Calculated properties

At the r2SCAN level, Sn2GeRuS4 (Cmc21) shows a formation enthalpy of -0.47 eV/atom.
According to r2SCAN, ZnBe₂O₃ (I4̄m2, #119) (temperature: 300) has a lattice thermal conductivity along the c axis at room temperature (BTE, r2SCAN) of 27.12 W/m-K.
At the r²SCAN, from the optical spectrum level, LiBaO (P4/nmm) shows a plasma frequency of the Drude term of 2.38 eV.
At the a fit to the RPA's screening (on r²SCAN's bands) level, NaCuAl₂Te₄ (Pc, #7) shows a reciprocal screening length of 1.12 Å⁻¹.
At the r2SCAN level, tricopper germanide (Cu₃Ge) (I4/mmm, #139) shows a net transport spin polarization along the majority-spin direction of 0.00 %, a minimum plasma energy ħω_p over all directions of 6.27 eV, a highest Drude plasma frequency along any direction of 7.44 eV, a resistivity–mean free path product of 9.7 10⁻¹⁶ Ω m², a resistivity times electron mean free path along the axis where the product is smallest of 9.0 10⁻¹⁶ Ω m² and a resistivity–mean free path product along the least favorable axis of 11.4 10⁻¹⁶ Ω m².
At the r2SCAN level, barium diazenide (BaN₂) (Pbcn, #60) shows a largest site-resolved magnetic moment of 0.24 μ_B, a magnetization of 0.00 T, an unsigned degree of spin polarisation at E_F of 0.00 % and a lowest energy among non-FM spin configurations, referenced to FM of -26 meV per magnetic atom.
At the r2SCAN level, Mo8B3 (P4) shows a magnetization M of 0.00 μ_B/atom.
According to r²SCAN+rVV10, the (112) surface plane of Ru₂TiSb (I4/mmm, #139) has a WF of 4.23 eV.
At the HSE06 level, BaNb₂Te₄ (Pbcm, #57) shows a volume per atom of 30.6 A^3/atom.
According to AMSET without the carriers' screening of phonons (r²SCAN's bands fitted to HSE06's, with spin-orbit coupling), sulvanite Cu₃NbTe₄ (P4̄3m, #215) (temperature: 900, bands: hse06, carriers: electrons, doping: 19) has an AMSET-predicted Seebeck coefficient α at 900 K for 10¹⁹ cm⁻³ electron doping of -542 μV/K, a (S²σ)_max (n-type, T = 900 K, AMSET) of 35.1 μW/(cm K²), a peak n-type thermoelectric power factor S²σ at 900 K along the most favorable axis, from AMSET of 35.1 μW/(cm K²), a ratio of the maximum n-type power factor along the best axis to the worst-axis power factor at the same carrier concentration (AMSET, 900 K) of 1.0 and a zT_max (n-type, 900 K, assumed κ_lat) of 1.92.
At the Eliashberg theory (on r²SCAN's linear response, with PBEsol's spin-orbit correction) level, Ca₃YTe₄ (Cmmm, #65) shows a r2SCAN electronic specific heat coefficient γ, including any spin-orbit correction of 6.50 mJ/(mol K²), an anisotropic Eliashberg T_c (r2SCAN, with any spin-orbit correction) of 0.0 K, an electron-phonon coupling constant of 0.19, a superconducting transition temperature from isotropic Eliashberg theory of 0.0 K, a product λ⟨ω²⟩ of EPC constant and mean square phonon frequency in r2SCAN, with any SOC correction of 46 meV² and a logarithmic moment ω_log of the Eliashberg spectral function at the r2SCAN level, after any spin-orbit correction of 13.6 meV.
According to r2SCAN, MgTi₂N₃ (P3̄m1, #164) has a formation enthalpy of -1.71 eV/atom.
At the r2SCAN level, the (111) surface of Lu5CN4 (P4/nmm) shows a WF of 3.40 eV.
According to r2SCAN, NiZn₂ (Cmcm, #63) has a volume per atom of 12.2 A^3/atom.
At the HSE06 level, Cs₂WO₂F₄ (Cm, #8) shows a calculated lowest direct bandgap of 5.92 eV and a calculated E_g^SOC of 5.81 eV.
According to r2SCAN, Li₃MgGeP₃ (P2₁/m, #11) (no spin) has a formation enthalpy of -0.59 eV/atom.
According to r2SCAN, Mg₂MnTi₃O₈ (R3̄m, #166) has a shear modulus of 68 GPa and a Young's modulus of elasticity of 180 GPa.
At the r²SCAN+U level, AlMoO4 (Cmmm) shows a calculated lowest direct bandgap of 1.74 eV and a calculated E_g^SOC of 1.66 eV.
According to r²SCAN+rVV10, MnSb₂S₄ (R3̄m, #166) has a shear modulus of 22 GPa and a Young's modulus of elasticity of 56 GPa.
According to r2SCAN, Mg₄V₂O₉ (P3̄c1, #165) has a crystallographic density D_x of 3.83 g/cm^3, an energy relative to competing phases of 70 meV per atom and a cohesive energy E_c of 5.57 eV/atom.
According to Boltzmann equation in r²SCAN+U, Sr₃Cr₂Si₃O₁₂ (Ia3̄d, #230) (temperature: 600) has a mean fractional linewidth ⟨Γ/ω⟩ at T = 600 K from the r2SCAN+U phonon Boltzmann equation of 2.02 %.
According to HSE06, spinel magnesium gallium oxide (Fd3̄m, #227) has a calculated lowest direct bandgap of 5.14 eV and a calculated E_g^SOC of 5.13 eV.
According to r²SCAN+rVV10, the (211) surface plane of indium monochloride (InCl) (Fm3̄m, #225) (remark: perhaps lowered by a distortion) has a surface energy σ of 0.16 J m-2.
At the HSE06 with spin-orbit coupling where it matters, at 300 K level, CaGa₃N₃ (R3m, #160) shows a hole density-of-states effective mass (HSE06) of 1.06 m0.
At the HSE06 level, SnGe₄Si₃ (I4̄2m, #121) shows a formation enthalpy of 0.05 eV/atom.
According to r2SCAN, PbSc₂Te₃Se (Pnma, #62) has a calculated band-gap energy of 1.15 eV.
At the r2SCAN level, the (100) surface plane of trizirconium tetranitride (Zr₃N₄) (Cmmm, #65) shows a surface energy σ of 1.11 J m-2.
At the DD-r²SCANH with spin-orbit coupling level, Rb₆BaSnNb₆O₂₁ (R3, #146) shows a calculated band-gap energy of 4.50 eV.
At the r2SCAN level, Pb₂TeS (Pmn2₁, #31) shows a magnetization M of 0.00 μ_B/atom.
According to r²SCAN, from the optical spectrum, Cu₇SnS₈ (F4̄3m, #216) has a plasma frequency of the Drude term of 2.94 eV.
At the r2SCAN level, Hf₃GeO₈ (I4̄2m, #121) shows a max. k_t² of 8.9 %, a highest longitudinal piezoelectric charge constant of 65.0 pC/N, a maximum longitudinal piezoelectric constant e_33 of 2.35 C m⁻², a maximum effective transverse piezoelectric coefficient e31,f of 6.23 C m⁻², a maximum piezoelectric voltage constant g_33 of 149.1 mV m/N and a maximum energy harvesting figure of merit e31,f²/ε of 105.3 GPa.
At the r2SCAN level, the (010) surface plane of alpha-sodium metathioantimonite shows a surface energy σ of 0.22 J m-2.